DFT results

spinel CdY2S4 by TASK => calculated difference between the minimum direct gap and the fundamental gap with the TASK functional 0.00 eV
Sc3YO6 (Ia-3) by TASK => calculated difference between the minimum direct gap and the fundamental gap with the TASK functional 0.07 eV
Ca5Si2N6 (C2/m) by TASK => calculated difference between the minimum direct gap and the fundamental gap with the TASK functional 0.02 eV
ScCaO2Cl (C2/m) by TASK => calculated difference between the minimum direct gap and the fundamental gap with the TASK functional 0.00 eV
KSr2Si3O8(OH) (P-1) by TASK => calculated difference between the minimum direct gap and the fundamental gap with the TASK functional 0.01 eV
CdGeO3 (C2/c) by TASK => calculated difference between the minimum direct gap and the fundamental gap with the TASK functional 0.13 eV
Mg2CdZnO4 (I-42m) by TASK => calculated difference between the minimum direct gap and the fundamental gap with the TASK functional 0.00 eV
ZrSrTeO6 (P312) by TASK => calculated difference between the minimum direct gap and the fundamental gap with the TASK functional 0.06 eV
chalcopyrite AlCuTe2 by TASK => calculated difference between the minimum direct gap and the fundamental gap with the TASK functional 0.04 eV
Mg2Si2As3P (C2) by TASK => calculated difference between the minimum direct gap and the fundamental gap with the TASK functional 0.00 eV
VLiO3 (P-1) by TASK => calculated difference between the minimum direct gap and the fundamental gap with the TASK functional 0.02 eV
ferroelectric TaLiO3 (R3c) by TASK => calculated difference between the minimum direct gap and the fundamental gap with the TASK functional 0.03 eV
BeZn2O3 (Cc) by TASK => calculated difference between the minimum direct gap and the fundamental gap with the TASK functional 0.00 eV
Hg2AgBS4 (I-42m) by TASK => calculated difference between the minimum direct gap and the fundamental gap with the TASK functional 0.43 eV
CaBa2SeO6 (Fm-3m) by TASK => calculated difference between the minimum direct gap and the fundamental gap with the TASK functional 0.00 eV
Mg3TeO6 (R-3) by TASK => calculated difference between the minimum direct gap and the fundamental gap with the TASK functional 0.26 eV
MoCu2O5 (C2/m) by TASK => calculated difference between the minimum direct gap and the fundamental gap with the TASK functional 0.08 eV
AlGa2N3 (Imm2) by TASK => calculated difference between the minimum direct gap and the fundamental gap with the TASK functional 0.00 eV
BaGeTeO6 (P-6c2) by TASK => calculated difference between the minimum direct gap and the fundamental gap with the TASK functional 0.29 eV
Al4InAgSe8 (F-43m) by TASK => calculated difference between the minimum direct gap and the fundamental gap with the TASK functional 0.00 eV
SnGa2Te (I-42d) by TASK => calculated difference between the minimum direct gap and the fundamental gap with the TASK functional 0.00 eV
Ti2Si2O7 (C2/m) by TASK => calculated difference between the minimum direct gap and the fundamental gap with the TASK functional 0.00 eV
SrGa2O7B2 (R-3c) by TASK => calculated difference between the minimum direct gap and the fundamental gap with the TASK functional 0.00 eV
Sn4TiO10 (P-1) by TASK => calculated difference between the minimum direct gap and the fundamental gap with the TASK functional 0.21 eV